Computed values

We ran optB86b-vdW on a bilayer of GaSe-type Ga2SSe (Se-Ga-Ga-S from the bottom) on GaSe midway between AbbA BaaB and AbbA CbbC stacking (sites lettered from the bottom, anions in capitals, strained to a common lattice) (remark: not checked against measurements; sensitive to the choice of valence shells) and found that its energy vs. the AbbA BaaB stacking is 13.43 meV per unit cell and its perpendicular distance between facing atomic planes of neighbouring layers is 3.343 angstrom. When a bilayer of GaSe-type GaInS2 (S-Ga-In-S from the bottom) on GaSe in AbbA CbbC stacking (sites lettered from the bottom, anions in capitals, strained to a common lattice) is calculated with optB86b-vdW (remark: not checked against measurements; sensitive to the choice of valence shells), the energy vs. the AbbA BaaB stacking is -3.87 meV per unit cell and the perpendicular distance between facing atomic planes of neighbouring layers is 3.094 angstrom. When a bilayer of GaSe-type GaInS2 (S-Ga-In-S from the bottom) in AbbA AccA stacking (stacking listed bottom to top, anions in uppercase) is calculated with rev-vdW-DF2 (remark: not checked against measurements), the energy vs. the AbbA BaaB stacking is 69.55 meV per unit cell, the perpendicular distance between facing atomic planes of neighbouring layers is 3.688 angstrom and the change in electrostatic potential from the bottom vacuum to the top vacuum is -607.8 mV.